Calculations on the vacancy–H complex (V$_{\mathrm{O}}$–H$_{\mathrm{i}}$) in monoclinic zirconium oxide in P2$_{1}$/c (charge -2, spin 1/2, on the O site with 4 Zr at a mean 2.21 Å, about C1 symmetry, nucleus: Zr with 1 H at 1.98 Å and 6 O at 2.12 to 2.31 Å, 3.28 Å from the atom with the most spin) with HSE06 (remark: hardly checked against measurements for such a metal; much of the isotropic part may be the PAW potential's error; the isotropic part is numerically unsure by about 3 MHz; the orbital term is left out, and may be large; the isotropic part lacks core polarization) yield a smallest-magnitude principal value of the ⁹¹Zr hyperfine tensor of -2.87 MHz, a ⁹¹Zr hyperfine interaction tensor eigenvalue of second-largest magnitude of 8.80 MHz and a zirconium-91 principal hyperfine coupling (largest in magnitude) of 18.7 MHz.
Calculations on F substituting for O (F$_{\mathrm{O}}$) in HfZrO$_{4}$ (hafnium zirconate) in Pc (polar orthorhombic phase, Hf and Zr in alternate (001) planes, charge 0, spin 1/2, on the O site with 1 Hf and 2 Zr at a mean 2.11 Å, about C1 symmetry, nucleus: Zr with 6 O at 2.11 to 2.39 Å and 1 F at 2.20 Å, with the most spin) with HSE06 (remark: hardly checked against measurements for such a metal; much of the isotropic part may be the PAW potential's error; the isotropic part is numerically unsure by about 3 MHz; the orbital term is left out, and may be large; the isotropic part lacks core polarization) yield a smallest-magnitude principal value of the ⁹¹Zr hyperfine tensor of 61.7 MHz, a ⁹¹Zr hyperfine interaction tensor eigenvalue of second-largest magnitude of 90.7 MHz and a zirconium-91 principal hyperfine coupling (largest in magnitude) of 114 MHz.